Simulation summary

crystal & space group & theory & remark & result & experimental value \\
\hline
Cs$_4$K$_3$NaF$_8$ & R$\bar{3}$m & r2SCAN shifted to the HSE06 gap & - & refractive index in the long-wavelength limit 1.48; high-frequency dielectric constant 2.19; n at 589 nm 1.49; birefringence Δn at long wavelengths 0.007; birefringence Δn at 589 nm 0.007; constringence 80 & - \\
PdScF6 & P-1 & r2SCAN & - & average electron effective mass 7.00 m0 & - \\
CaAuAl & P4/nmm & r2SCAN & - & atomic volume 22.1 Å3/atom & - \\
ScCoAl2 & Cmcm & r2SCAN & - & bulk modulus B$_0$ 114 GPa & - \\
In6AsO12 & R-3 & r2SCAN & - & net magnetization 0.05 Bohr magnetons per atom & - \\
SrMg(SO$_4$)$_2$ & R$\bar{3}$ & r2SCAN shifted to the HSE06 gap & - & refractive index at 589 nm (E ⊥ c) 1.66; RI at 589 nm (along c) 1.64 & - \\
Rb$_2$CaCu$_2$Cl$_6$ & C2/m & r2SCAN+rVV10 shifted to the HSE06 gap & - & RI at 589 nm (5° from the c axis) 1.72; refractive index along the b axis at 589 nm 1.73; 589 nm index of refraction with vibration direction approximately normal to (100) 1.75 & - \\
La4Rh3 & R-3m & r2SCAN & - & mean imaginary part of the interband dielectric function from 800 to 2500 nm 34 & - \\
Y$_2$RuPt & P4/mmm & r2SCAN & - & CIE 1976 lightness 78; CIELAB a* -1; CIELAB b* (+ yellow, − blue) 9; CIELAB chroma C* 9 & - \\
RhPdPtCu & P4mm & r2SCAN & - & CIE 1976 lightness 87; CIELAB a* 0.00; CIELAB b* (+ yellow, − blue) 4; CIELAB chroma C* 4 & - \\
ZrF4 & P-1 & r2SCAN & - & elastic tensor component C$_{44}$ 27.9 GPa; elastic tensor component C$_{55}$ 26.5 GPa; elastic tensor component C$_{66}$ 88.6 GPa; elastic tensor component C$_{14}$ 7.5 GPa; elastic tensor component C$_{15}$ -16.9 GPa; elastic tensor component C$_{16}$ 25.1 GPa & - \\
HfTi$_3$Si$_4$ & Pm & HSE06 & - & calculated E$_g$ (with SOC) 0.00 eV & - \\
HfPdZn$_{11}$ & C2/m & r2SCAN & metallic, and in good metals electrons carry most of the heat & B/G 2.04; speed of longitudinal sound waves 4.64 km/s; transverse speed of sound 2.53 km/s; average acoustic velocity 2.82 km/s; Debye temperature 344 K; minimum lattice thermal conductivity κ$_{min}$ 0.90 W/m-K & - \\
La$_4$Al$_2$O$_9$ & P2$_1$/c & r2SCAN & - & per-atom electron population of the occupied O(2p) states 4.9; occupied O 2p band center relative to the valence band maximum -1.37 eV & - \\
gallium trifluoride & Pm$\bar{3}$m & r2SCAN shifted to the HSE06 gap & - & refractive index in the long-wavelength limit 1.40; high-frequency dielectric constant 1.97; n at 589 nm 1.41; constringence 97; direct absorption edge (α = 1 μm⁻¹) 7.83 eV; calculated excess of the optical onset over the energy gap 0.73 eV & GaF3 (R-3c): refractive index 1.438 (at 589 nm) \\
Rh$_6$InGa$_5$ & Cmmm & r2SCAN & - & atomic volume 14.1 Å3/atom & - \\